{"compound": "TiN(111)/amorphous HfO₂/TiN(111) structure with its oxygen content raised by 5.2 atoms per nm²", "system": "IF2", "method": "HSE06", "remark": "one small model of the interface; run without spin; this method failed its lab check on electron barriers", "hole barrier from the Fermi level to the oxide's VBM [eV]": 4.67}